Computed values

Formula  Case  Theory  Remark  Height along the surface normal, measured from the adsorbate-free slab's topmost heavy atom [Å]
bare Ir(111)  O atom (bonded to C; O-C 1.17 Å; one of 3 alike) of intact adsorbed Mo(CO)6, coverage 0.98 per nm²  r2SCAN+rVV10  at best metastable, as a reacted form is lower  2.8
pristine RuAl(110)  N atom (in C8H24N4Ta; bonded to 2 C and Ta; N-C 1.45 Å, N-Ta 2.04 Å) of reacted Ta(NMe2)5 (split into C8H24N4Ta (on Al and Ru), C2H5N (on Al and Ru) and H (on Ru)), coverage 1.00 per nm²  r2SCAN+rVV10  other products may be lower  4.2
amorphous Si3N4 with 4.3 NH2 and 4.3 NH per nm²  F atom (in C4F5; bonded to C; F-C 1.37 Å; one of 3 alike) of reacted hexafluorobutadiene (split into C4F5 (on N) and F (on Si)), coverage 0.86 per nm²  r2SCAN+rVV10  one small patch, and a learned potential made the glass; the surface is metastable, as it has a lower form; other products may be lower  1.9
Ru(0001) with one hcp-bound O atom per four top-layer Ru atoms (2×2 periodicity)  Cl atom (in Cl4Si2; bonded to Si, and to Ru of the surface; Cl-Si 2.21 Å, Cl-surface Ru 2.53 Å) of reacted Si2Cl6 (split into Cl4Si2 (on O and Ru) and 2 × Cl (on Ru)), coverage 0.99 per nm²  r2SCAN+rVV10  other products may be lower  1.3
Si(110), with one H on each top Si atom  Xe atom (no bond to the surface) of reacted XeF2 (split into Xe (with no bond to the surface) and 2 × F (on Si)), coverage 0.80 per nm²  r2SCAN+rVV10  other products may be lower  4.0
clean (001) face of TiSi₂ in the C54 structure  N atom (in C8H24N4Ta; bonded to 2 C and Ta; N-C 1.44 to 1.46 Å, N-Ta 2.04 Å) of reacted Ta(NMe2)5 (split into C8H24N4Ta (on Si and Ti) and C2H6N (on Ti)), coverage 0.64 per nm²  r2SCAN+rVV10  the thin slab distorts; the surface is metastable, as it has a lower form; other products may be lower  2.9
amorphous Al₂O₃ with 7.2 F atoms/nm²  F atom (bonded to Mo; F-Mo 1.82 Å; one of 4 alike) of intact adsorbed MoF6, coverage 0.90 per nm²  r2SCAN+rVV10  one small patch, and a learned potential made the glass; the surface is metastable, as it has a lower form; at best metastable, as a reacted form is lower  2.6
bare monoclinic-phase HfO₂ (001) substrate  F atom (in F5W; bonded to W, and to Hf of the surface; F-W 2.12 Å, F-surface Hf 2.10 Å) of reacted WF6 (split into F5OW (with O from the slab, on Hf) and F (on Hf)), coverage 0.95 per nm²  r2SCAN+rVV10  the surface is metastable, as it has a lower form; other products may be lower  0.7